K2RhP2 [No. 63] | r²SCAN+rVV10 | ħω_p (max): 3.69 eV | plasma frequency anisotropy ω_p,max/ω_p,mid: 3.9
Sc3RhC4 [No. 71] | r²SCAN+rVV10 | ħω_p (max): 4.21 eV | plasma frequency anisotropy ω_p,max/ω_p,mid: 1.0